crystal & case & functional & remark & conduction valley energy at k = K + 0.25(H − K) relative to the CBM in the undoped host [eV] & doping-induced change in the energy of the electron valley at 0.25 along the K→H line above the conduction band edge [eV] & K valley depth below the valence band maximum (undoped host) [eV] & Δ(E$_{VBM}$ − E_K) of the valence valley at K on doping [eV] \\
\hline
2H-MoSe$_{2}$:Zr (P63/mmc, [Zr] = 6.7×10²⁰ cm⁻³, 4.17% of Mo sites) & ordered uncharged dopants in a bulk layered crystal, r2SCAN+rVV10-optimized lattice of the undoped material, spin-orbit effects ignored & LAK on r2SCAN+rVV10 geometries & not checked against measurements & 0.172 & 0.015 & 0.315 & -0.069 \\